## hexagonal TaGeSi (space group P6_122, no. 178)
r²SCAN results
density: 10.25 g/cm³
energy above competing phases: 82 meV/atom
cohesive energy: 5.81 eV/atom
states at Fermi level: 0.42 per eV per atom

## triclinic Ba32Ga12O (space group P1, no. 1)
r²SCAN+rVV10 results
density: 4.74 g/cm³
energy above competing phases: 16 meV/atom
cohesive energy: 2.84 eV/atom
states at Fermi level: 0.48 per eV per atom

## orthorhombic Hg2ZnO3 (space group Cmc2_1, no. 36)
r²SCAN results
density: 9.26 g/cm³
energy above competing phases: 115 meV/atom
cohesive energy: 2.52 eV/atom

## NaAgNi2V2O8 (space group P-1)
r²SCAN+U+rVV10 results
density: 4.27 g/cm³
energy above competing phases: 28 meV/atom